DFT results

We ran GGA-PBEsol on vacancy-assisted diffusion of substitutional Sb on Si sites in 4H-silicon carbide (path: the lowest for long-range travel, charge -2) (remark: a rival form or path lies close; the supercell may bias an open shell's anisotropy; not checked against measurements) and found that its ΔP_min, lowest principal value of the transition-state elastic dipole tensor less the orientational average of the ground-state one (P > 0 for expansion) is -15.9 eV, its middle eigenvalue of ΔP = P_saddle − ⟨P_ground state⟩, with ⟨ ⟩ the average over orientations (positive for lattice expansion) is -4.5 eV and its maximum eigenvalue of the elastic dipole difference P_saddle − ⟨P_gs⟩, with ⟨ ⟩ the average over orientations (positive = expansive) is 10.7 eV.

When a two-atom system of uncharged K and Sn in free space (lowest electronic state found, head-on collision, by centre-of-mass energy) is calculated with scalar-relativistic MP2 (remark: not checked against measurements), the r_min at 1 eV is 2.310 Å, the r_min at 3 eV is 2.112 Å, the r_min at 10 eV is 1.769 Å, the r_min at 30 eV is 1.454 Å, the r_min at 100 eV is 1.123 Å and the r_min at 300 eV is 0.842 Å.

We ran r²SCAN ΔSCF on r²SCAN+rVV10 geometries on an F atom (in BF2; bonded to B; one of 2 alike) of reacted BF3 (split into BF2 (on O) and F (on Si)) on dehydrated amorphous SiO₂ surface exposing strained silicon atoms and bearing 1.4 free OH groups per square nanometer (coverage 0.69 per nm²) (remark: its lab check passed, but had no case like this; one small patch, and a learned potential made the glass; the surface is metastable, as it has a lower form; other products may be lower) and found that its F 1s BE (vs. E_vac of the adsorbate-free surface, one-point calibration to experiment) is 693.42 eV.

When the reaction MoO2(acac)2(g) + 1/3 HCOOH(g) → Mo(s) + 11/3 CH3CHO(g) + 3 CO(g) (acac: acetylacetonate) is calculated with r²SCAN+rVV10//rev-vdW-DF2 (remark: this method missed its lab check, putting depositions too far uphill), the reaction energy without zero-point or thermal corrections is 7.21 eV, the Δ_rG at 200 °C, p_i = 1 bar for every gas is 2.48 eV, the Δ_rG at 300 °C, p_i = 1 bar for every gas is 1.59 eV and the Δ_rG at 400 °C, p_i = 1 bar for every gas is 0.72 eV.